DFT (LDA) gives orthorhombic LaRh2Pt3 (Cmmm, no. 65) an E_form of -0.6 eV per atom. RPA@r2SCAN predicts that HfTeHBr (R3m) has an E_form of -1.0 eV per atom. MS-B86bl predicts that zinc-blende GaP (F-43m) has an E_form of -0.4 eV per atom. When GaP (F-43m) is measured, the formation enthalpy is -102.5 kJ/mol (zincblende, 300 K). PET-MAD-S 1.6 (machine-learned potential) gives Zr2Bi (I4/mmm) an E_form of -0.4 eV per atom. DFT-PBEsol predicts that cubic NaAg3ZrSe4 (P-43m, no. 215) has an E_form of -0.7 eV per atom. DFT-HSE06 predicts that orthorhombic YSc3As3S (Amm2, no. 38) has an E_form of -1.8 eV per atom. DFT-HSE06 gives rhombohedral Ti3N (R-3c, no. 167) an E_form of -1.1 eV per atom. SevenNet-l3i5 (machine-learned potential) predicts that monoclinic Fe8CoNi3 (C2/m, no. 12) has an E_form of -0.1 eV per atom. DFT-r2SCAN gives tetragonal HfAlC2 (P4/mmm, no. 123) an E_form of -0.2 eV per atom. DFT (LDA) gives tetragonal HfZrGe2O8 (I-4m2, no. 119) (remark: doubtful: it includes the strain energy of another functional's geometry) an E_form of -3.0 eV per atom. vdW-DF3-opt1 gives orthorhombic BaSrSc4S4Se4 (C222, no. 21) an E_form of -1.8 eV per atom. DFT-r2SCAN gives orthorhombic TiPt5 (Cmmm, no. 65) an E_form of -0.7 eV per atom.